aminated (001) surface of monoclinic HfO2 with 3.8 bridging NH2 and 3.8 bridging OH groups per nm², C atom (in C5H7O2; bonded to H and 2 C) of reacted acetylacetone (enol) (split into C5H7O2 (on Hf) and H (on N)), surface coverage 0.95 nm⁻² | r2SCAN ΔSCF on r2SCAN+rVV10 geometries (remark: not checked against measurements; the surface is metastable, as it has a lower form; other products may be lower) | core-level C 1s binding-energy shift (relative to C bonded to H and 2 C in gaseous Hacac): -0.81 eV | initial-state part of the C 1s shift (relative to C bonded to H and 2 C in gaseous Hacac): 0.57 eV | final-state (screening) part of the C 1s shift (relative to C bonded to H and 2 C in gaseous Hacac): -1.38 eV
gas-phase dissociation BCl2(dmae)⁺ → BCl2⁺ + dmae, dmae: 2-dimethylaminoethoxo | ωB97M-V//ωB97X-D3(BJ) (remark: not checked against measurements) | dissociation energy at 0 K: 4.41 eV
non-crystalline SiO2 with 4.1 surface OH per nm², reaction O-H* + (O)2Si(SiCl3)Cl* → (O)3Si(SiCl3)* + HCl (later ligand exchange; following O-H* + Si2Cl6 → O-Si(SiCl3)Cl2* + HCl and then O-H* + O-Si(SiCl3)Cl2* → (O)2Si(SiCl3)Cl* + HCl; the grafted Si is bonded to two O of the surface; SiCl3 = trichlorosilyl), surface cell area 1.45 nm² | transition-state theory on ωB97M-V//r2SCAN+rVV10 (remark: r2SCAN+rVV10 missed its lab check on barriers; may be largely strain; one patch of a glass that a learned potential made) | log10 of the rate constant of crossing the barrier in s⁻¹ (100 °C): -25.1 | log10 of the rate constant of crossing the barrier in s⁻¹ (200 °C): -17.2 | log10 of the rate constant of crossing the barrier in s⁻¹ (300 °C): -12.1 | log10 of the rate constant of crossing the barrier in s⁻¹ (400 °C): -8.5
Ti2CN in I4_1/amd, No. 141, Al diffusion by exchange with a vacancy, atomically ordered alloy, impurity substituting for titanium and paired with a vacant titanium site | DFT (r2SCAN) | Bader charge of Al (in the lowest state): 2.51 e | magnetic moment of Al (in the lowest state): 0.0 μB | relaxation volume (in the lowest state): -3.2 Å³ | shortest Al-N distance (in the lowest state): 1.99 Å | shortest Al-C distance (in the lowest state): 2.13 Å
a-InGaZnO4 (low density, 5.53 g/cc), In atom (neighbours O at 2.08, 2.11, 2.17, 2.17, 2.29 and 2.59 Å; nearest metal In at 3.18 Å; 5.01 Å from the defect) at an O vacancy (charge +1; the missing O was bonded to 4 In; nearest metals In at 2.2 Å, In at 2.3 Å, In at 2.5 Å, In at 2.5 Å and Ga at 3.5 Å) | DFT (r2SCAN) (remark: not checked against measurements; a learned potential made the glass; this method's Ga and In couplings were 30 to 70% too small in two measured radicals; the isotropic part lacks core polarization; this form is never the stable one in HSE06) | isotropic ¹¹⁵In hyperfine coupling: 102 MHz | principal ¹¹⁵In hyperfine value (smallest in size): 99.0 MHz | principal ¹¹⁵In hyperfine value (middle in size): 100 MHz | principal ¹¹⁵In hyperfine value (largest in size): 108 MHz
Si(100)-(2×1):Cl with one Cl per dimer atom, AsH3 adsorbed, 1.18 nm² surface unit cell | transition-state theory on HSE06-D3(BJ)//r2SCAN+rVV10 (remark: not checked against measurements) | log10 of the rate constant of molecular desorption in s⁻¹ (150 °C): 12.7 | log10 of the rate constant of molecular desorption in s⁻¹ (250 °C): 12.9 | log10 of the rate constant of molecular desorption in s⁻¹ (350 °C): 13.0 | log10 of the rate constant of molecular desorption in s⁻¹ (450 °C): 13.1
otherwise H-saturated Si(001)(2×1), reaction SiCl2(g) → SiCl2* (addition to dangling bonds; the Si atom bridges the two sites) at the two atoms of one dimer (bare Ge and bare Ge), surface cell area 2.36 nm² | r2SCAN+rVV10 (remark: one of the step's bonds has already formed) | zero-point correction to the adsorption energy before reaction: 0.04 eV
the reaction Mo(PF2)(PF3)3* → Mo(PF2)(PF3)2* + PF3* on Mo(110) | r2SCAN+rVV10//rev-vdW-DF2 (remark: this method puts whole depositions too far uphill) | reaction energy (each species adsorbed separately): -0.22 eV
O vacancy in an Mo(110)/amorphous SiO2/Mo(110) stack with 1.8 more O per nm², in a-SiO2, 3.6 Å from the outermost atomic plane of the electrode at interface 2, coordinated by 2 Si, 8.9×10¹³ cm⁻² | DFT (r2SCAN) (remark: one site in one model) | number of Bader electrons that the electrode gains from the defect: -0.06 | shortest distance across the vacancy, Si-Si: 2.52 Å
SiH2⁻ + AsH3⁺ ion-pair channel of gas-phase SiH2(AsH3) under electron impact | ωB97M-V//ωB97X-D3(BJ) (remark: not checked against measurements) | thermochemical threshold energy at 0 K: 9.45 eV
vacant O site with NH introduced, located close to where amorphous SiO2 meets amorphous InGaZnO4 in model 2, d_int = 1.3 Å (in a-InGaZnO4, from interface #2) | DFT (r2SCAN) (remark: one site in one model; the glass itself may hold the carrier; the passivant doesn't stay bonded at the defect; includes a wider rearrangement of the stack; an unsure charge correction; the same calculation in HSE06 missed its lab check) | transition level above valence band of amorphous InGaZnO4 (+4/+3): 0.47 eV
hydroxylated monoclinic ZrO2 (-111) facet with 4.5 μ-OH groups per nm², O atom (in C6H18N3O3Zr; bonded to H and O; accepting an H bond from O, donating an H bond to O) of the adsorbed product of the step O-Zr(NMe2)3* + O3 → O-Zr(NMe2)2(NMeCH2-OOOH)* (earlier: Zr(NMe2)4 binds at O-H and loses NMe2 as HNMe2), surface coverage 0.75 nm⁻² | r2SCAN on r2SCAN+rVV10 geometries (remark: the product may have lower forms; less sure, as electrons probably drifted into a level that the hole pulls down) | Bader charge of O (with the core hole, counting its charge): -0.48 e | adsorbate's gain of Bader electrons with the core hole (which overstates the charge transfer): 0.20
HfSb in Cmcm, No. 63, r²SCAN geometry, a < b < c setting | HSE06 + Boltzmann transport with a constant relaxation time (remark: the same calculation in r2SCAN missed its lab check on Hall coefficients for a constant mean free path; the mean Hall coefficient's sign depends on the scattering that is assumed) | ordinary weak-field Hall coefficient at 295 K (negative if electron-like) (field along a): -1.60 ×10⁻¹⁰ m³/C | ordinary weak-field Hall coefficient at 295 K (negative if electron-like) (field along b): 6.75 ×10⁻¹⁰ m³/C | ordinary weak-field Hall coefficient at 295 K (negative if electron-like) (field along c): -3.21 ×10⁻¹⁰ m³/C | ordinary weak-field Hall coefficient at 295 K (negative if electron-like) (averaged over directions): 0.647 ×10⁻¹⁰ m³/C
an extra Bi atom in amorphous Si3N4, charge +1, mean over cells | DD-PBE0 on r2SCAN geometries (remark: not checked against measurements; a learned potential made the glass; the guest binds to a flaw of the glass in some cells; a lower path may be missing) | barrier to migrate 10 Å from its lowest site: 5.50 eV
hydroxyl-terminated β-Ga2O3(010), 5.8 terminal OH and 5.8 bridging OH per nm², reaction O-H* + TiCl4 → O-TiCl3* + HCl (first ligand exchange), surface cell area 1.37 nm² | RPBE//r2SCAN+rVV10 (remark: not checked against measurements) | adsorption energy before reaction (negative if bound): -0.20 eV | reaction energy (from the separated reactants to the separated products, at the best site found): 0.11 eV
H2_ad → 2 H_ad on Ru(10-15) with a preadsorbed O layer of 11.8 atoms nm⁻², 1.35 nm² surface supercell | harmonic transition-state theory on RPBE//rev-vdW-DF2 (remark: the search may have missed a lower arrangement of the layer; no saddle, and the path may rise further; the reactant is unbound in this method, so this means little) | log10 of the forward rate constant in s⁻¹ (200 °C): 12.1 | log10 of the forward rate constant in s⁻¹ (300 °C): 12.3 | log10 of the forward rate constant in s⁻¹ (400 °C): 12.3